DFT results

| compound | space group | system | theory | result |
|---|---|---|---|---|
| cobalt nitride CoN | F-43m | under uniaxial strain of -4.5% in the [110] direction, other dimensions fixed | DFT (r2SCAN) | mean NN distance 1.788 Å; shortest N nearest-neighbour distance 1.788 Å; maximum first-shell bond length around nitrogen 1.809 Å |
| zinc tantalum nitride ZnTaN2 | I41/amd | at the lattice parameters of MgTaN2 | DFT (r2SCAN) | mean NN distance 2.144 Å; average Zn-site bond length (6 nearest neighbors) 2.163 Å |
| molybdenum tungsten carbide Mo2W3C5 | Amm2 | at the lattice parameters of Ta2W3C5 | DFT (r2SCAN) | mean NN distance 2.220 Å; average Mo-site bond length (6 nearest neighbors) 2.235 Å |
| calcium platinum lead oxide CaPtPb2O6 | Cmmm | under uniaxial strain of +4.5% in the [100] direction, other dimensions fixed | DFT (r2SCAN) | mean NN distance 2.136 Å; shortest Pt nearest-neighbour distance 2.009 Å; maximum first-shell bond length around platinum 2.009 Å |
| titanium silver sulfide TiAg3S4 | P-43m | at the lattice parameters of TiAg3Se4 | DFT (r2SCAN) | mean NN distance 2.399 Å; average S-site bond length (4 nearest neighbors) 2.509 Å |
| PbZn3Se3Te | R3m | at the lattice parameters of CdZn3Se3Te | DFT (r2SCAN) | mean NN distance 2.471 Å; average Pb-site bond length (4 nearest neighbors) 2.886 Å |
| barium palladium hydride BaPdH6 | R-3m | at the lattice parameters of SrPdH6 | hybrid DFT (HSE06) | mean NN distance 1.745 Å; average Ba-site bond length (12 nearest neighbors) 2.692 Å |
| Tl2SnCd2Te4 | C2/m | on the lattice of Tl2SnZn2Te4 | DFT (r2SCAN) | mean NN distance 2.998 Å; average Cd-site bond length (4 nearest neighbors) 2.859 Å |
| strontium silver sulfide SrAg2S2 | I4/mmm | at the lattice parameters of BaAg2S2 | DFT-PBEsol | mean NN distance 2.785 Å; average Sr-site bond length (8 nearest neighbors) 3.253 Å |
| lanthanum silver silicide LaAgSi | I41md | biaxially strained by +2.4% in the (001) plane, cell otherwise fixed | DFT (r2SCAN) | mean NN distance 2.815 Å; shortest La nearest-neighbour distance 3.352 Å; maximum first-shell bond length around lanthanum 3.394 Å |
| chalcopyrite CdSnP2 | I-42d | +6.75% [001]/[100] shear strain | hybrid DFT (HSE06) | mean NN distance 2.522 Å; shortest Cd nearest-neighbour distance 2.567 Å; maximum first-shell bond length around cadmium 2.601 Å |
| barium gold phosphide BaAu2P4 | Fddd | biaxially strained by +2% in the (010) plane, cell otherwise fixed | hybrid DFT (HSE06) | mean NN distance 2.429 Å; shortest Au nearest-neighbour distance 2.380 Å; maximum first-shell bond length around gold 2.380 Å |
| Hg4Zn3Se2Te5 | R3m | biaxially strained by +2.4% in the (11-20) plane, cell otherwise fixed | DFT (r2SCAN) | mean NN distance 2.696 Å; shortest Te nearest-neighbour distance 2.683 Å; maximum first-shell bond length around tellurium 2.885 Å |
| rutile GeO2 | P42/mnm | +2.25% shear strain between [001] and [110] | hybrid DFT (HSE06) | mean NN distance 1.864 Å; shortest O nearest-neighbour distance 1.856 Å; maximum first-shell bond length around oxygen 1.910 Å |
| corundum-type In2O3 | R-3c | biaxially strained by +1.5% in the (11-20) plane, cell otherwise fixed | DFT (r2SCAN) | mean NN distance 2.147 Å; shortest In nearest-neighbour distance 2.145 Å; maximum first-shell bond length around indium 2.287 Å |
| Mg6SSe2Te3 | Pm | biaxially strained by +2.4% in the (100) plane, cell otherwise fixed | DFT (r2SCAN) | mean NN distance 2.632 Å; shortest S nearest-neighbour distance 2.528 Å; maximum first-shell bond length around sulfur 2.584 Å |